DFT results

Q: What does DFT (r2SCAN) give for NaNd2RuO6 (P21/c) (remark: 4f levels left out)?
A: The energy above hull is 0.0 meV/atom, the density is 6.55 g/cm³ and the net moment without 4f moments is 0.00 μB per formula unit.

Task: estimate the r2SCAN+U result for manganese(II) hexafluorotitanate (Fm$\bar{3}$m).
Answer: energy above hull 5 meV/atom and density 2.87 g/cm³
When MnTiF6 (VF3 type, R-3c) is measured, the density is 3.09 g/cm³ (powder, X-ray density).

Q: What does DFT (r2SCAN) give for Ba$_{5}$B$_{3}$O$_{9}$Br (C222$_{1}$)?
A: The energy above hull is 0.0 meV/atom, the cohesive energy is 6.10 eV/atom and the density is 4.96 g/cm³.

Q: What does DFT (r2SCAN) give for Y$_{2}$Si$_{4}$CN$_{6}$ (P2$_{1}$/c)?
A: The energy above hull is 0.0 meV/atom, the cohesive energy is 6.28 eV/atom and the density is 4.23 g/cm³.
In experiments on it, the density is 4.23 g/cm³ (X-ray density).